Calculated properties

Within hybrid DFT (HSE06), the point defect Mg<sub>Hf</sub> in ordered Hf<sub>0.5</sub>Zr<sub>0.5</sub>O<sub>2</sub> [Pc] (net spin 1 μB at charge -1 and 0 μB at charge -2) (remark: one charge is never the lowest (negative U); such values missed their lab check) is found to have an effective phonon energy ħΩ in charge state -1, along the -1/-2 configuration coordinate of 32 meV, a relaxation energy in charge state -2, from the equilibrium geometry of charge state -1 of 1.43 eV, an electron–phonon coupling strength (Huang–Rhys factor) in charge state -2, from the geometry of charge state -1 of 34, an effective phonon energy ħΩ in charge state -2, along the -1/-2 configuration coordinate of 38 meV and an emission bandwidth at 0 K for electron capture by a center of charge -1 of 0.58 eV. Ca on Al's site in α-Al2O3 [R-3c] (net spin 2 μB at charge +1 and 1 μB at charge 0) was studied in DFT (r2SCAN) (remark: such values missed their lab check), where its effective phonon energy ħΩ in charge state +1, along the +1/0 configuration coordinate equals 38 meV, its relaxation energy in charge state 0, from the equilibrium geometry of charge state +1 equals 0.67 eV, its electron–phonon coupling strength (Huang–Rhys factor) in charge state 0, from the geometry of charge state +1 equals 8.4, its effective phonon energy ħΩ in charge state 0, along the +1/0 configuration coordinate equals 58 meV and its emission bandwidth at 0 K for electron capture by a center of charge +1 equals 0.55 eV. N on O's site in β-Ga2O3 [C2/m] (on the O site with 4 Ga neighbours at a mean 2.01 Å, net spin 1 μB at charge 0 and 0 μB at charge -1, in a metastable form at charge 0) was studied in DFT (r2SCAN) (remark: such values missed their lab check), where its effective phonon energy ħΩ in charge state 0, along the 0/-1 configuration coordinate equals 27 meV, its relaxation energy in charge state -1, from the equilibrium geometry of charge state 0 equals 1.36 eV, its electron–phonon coupling strength (Huang–Rhys factor) in charge state -1, from the geometry of charge state 0 equals 31, its effective phonon energy ħΩ in charge state -1, along the 0/-1 configuration coordinate equals 40 meV and its emission bandwidth at 0 K for electron capture by a center of charge 0 equals 0.57 eV. Within hybrid DFT (HSE06), the point defect Sr<sub>Hf</sub> in monoclinic HfO<sub>2</sub> [P2<sub>1</sub>/c] (net spin 2 μB at charge +2 and 1 μB at charge +1, in a metastable form at charge +1) (remark: such values missed their lab check) is found to have an effective phonon energy ħΩ in charge state +2, along the +2/+1 configuration coordinate of 30 meV, a relaxation energy in charge state +1, from the equilibrium geometry of charge state +2 of 1.52 eV, an electron–phonon coupling strength (Huang–Rhys factor) in charge state +1, from the geometry of charge state +2 of 41, an effective phonon energy ħΩ in charge state +1, along the +2/+1 configuration coordinate of 33 meV and an emission bandwidth at 0 K for electron capture by a center of charge +2 of 0.62 eV. The point defect Li<sub>Zn</sub> in GaInO<sub>4</sub>Zn [P2/m] (with its cations ordered, net spin 2 μB at charge +1 and 1 μB at charge 0) was studied in HISS (remark: such values missed their lab check), where its effective phonon energy ħΩ in charge state +1, along the +1/0 configuration coordinate equals 31 meV, its relaxation energy in charge state 0, from the equilibrium geometry of charge state +1 equals 1.42 eV, its electron–phonon coupling strength (Huang–Rhys factor) in charge state 0, from the geometry of charge state +1 equals 38, its effective phonon energy ħΩ in charge state 0, along the +1/0 configuration coordinate equals 34 meV and its emission bandwidth at 0 K for electron capture by a center of charge +1 equals 0.56 eV. Within hybrid DFT (HSE06), the point defect Ga<sub>P</sub> in zinc-blende InP (net spin 2 μB at charge +2 and 3 μB at charge +1) (remark: one charge is never the lowest (negative U); the same atoms are lower as another defect; the spin is unsure; such values missed their lab check) is found to have an effective phonon energy ħΩ in charge state +2, along the +2/+1 configuration coordinate of 8 meV, a relaxation energy in charge state +1, from the equilibrium geometry of charge state +2 of 0.67 eV, an electron–phonon coupling strength (Huang–Rhys factor) in charge state +1, from the geometry of charge state +2 of 37, an effective phonon energy ħΩ in charge state +1, along the +2/+1 configuration coordinate of 17 meV and an emission bandwidth at 0 K for electron capture by a center of charge +2 of 0.23 eV. Within DD-r2SCAN, the point defect O<sub>i</sub> in bixbyite In<sub>2</sub>O<sub>3</sub> [Ia-3] (net spin 0 μB at charge +2 and 1 μB at charge +1, in a metastable form at charge +2) (remark: one vibration describes it poorly; such values missed their lab check) is found to have an effective phonon energy ħΩ in charge state +2, along the +2/+1 configuration coordinate of 56 meV and an effective phonon energy ħΩ in charge state +1, along the +2/+1 configuration coordinate of 35 meV. Within DFT (r2SCAN), a vacancy of O next to interstitial H in wurtzite ZnO [P63mc] (net spin 1 μB at charge +2 and 0 μB at charge +1, in a metastable form at charge +1) (remark: one charge is never the lowest (negative U); the pair isn't bound at some charges; one charge would lose its carrier to a band; such values missed their lab check) is found to have an effective phonon energy ħΩ in charge state +2, along the +2/+1 configuration coordinate of 12 meV, a relaxation energy in charge state +1, from the equilibrium geometry of charge state +2 of 1.00 eV, an electron–phonon coupling strength (Huang–Rhys factor) in charge state +1, from the geometry of charge state +2 of 48 and an effective phonon energy ħΩ in charge state +1, along the +2/+1 configuration coordinate of 17 meV.